Crystal	Space group	Theory	Permittivity at 633 nm (ε1)	Permittivity at 633 nm (ε2)
LaRhSi2	Pnma	r²SCAN	1.7	15
MgAg4Al3	C2/m	r²SCAN	-9.1	31
ScTi3Sb2	I4mm	r²SCAN	0.15	14
SrAg4Sb2	R-3m	r²SCAN	14	23
ScTi2Pt2In3	Amm2	r²SCAN	0.38	25
Ni9Ga2Al	P4/mmm	r²SCAN	-13	24
CaMgRhIn3	Pmma	r²SCAN	-0.67	29
Co3Ga2Ge	Cmmm	r²SCAN	5.3	15
HfMn2Al5	I4/mmm	r²SCAN	3.4	26
La2AuSb4	P-4m2	r2SCAN+rVV10	2.6	9.5
Mg2MnNi2	Immm	r²SCAN	-7.4	18
Ba3YB24	P4/mmm	r²SCAN	7.8	1.2
Hf2ZrIrAg2Al3	Amm2	r²SCAN	-0.52	16
ScPd5Al2	I4/mmm	r²SCAN	7.7	21
V2MnIr	F-43m	r²SCAN	20	40
Sr6Bi2ON	Fm-3m	r2SCAN+rVV10	5.4	0.41
Hf6C5O	C2/m	r²SCAN	3.1	6.7
Sr2Ir4ZnSn3	P-4m2	r²SCAN	-2.7	20
ScRhIn2	Cmcm	r²SCAN	3.7	24
Ba6PtIn2O	Fm-3m	r²SCAN	0.83	7.0
Sc3Mg2Ir	Cmmm	r²SCAN	-4.3	20
LaIrSn5	P4/mmm	r²SCAN	0.24	28
La2RhZn5	Cmcm	r²SCAN	-9.5	17
SrCaPd2Sn4	Amm2	r²SCAN	2.7	16